DFT results

The Sn$_{\mathrm{Al}}$ defect in SrPt$_3$Al$_2$ (No. 191) (1 of 12 replaced) was studied in DFT (LDA), where its density of electronic states g(E) within roughly 0.4 eV on either side of the Fermi level equals 0.301 states/eV per atom.